r2SCAN meta-GGA run on oxygen-vacancy–fluorine complex near the interface of Al2O3-capped GaN(0001), Al2O3/GaN interface #1 (Ga-polar, (0001)), 4.8 Å on the amorphous Al2O3 side (remark: one site in one model; a lower state of another sort isn't counted; a lower structure may be missing; not checked against measurements) finished: E_bind(F) referenced to F interstitial 5.2 Å deep in a-Al2O3, EF = EV of GaN, positive for binding = 2.68 eV, binding energy of F relative to an interstitial F 5.2 Å into the amorphous Al2O3, EF at the GaN midgap (positive = bound) = 2.68 eV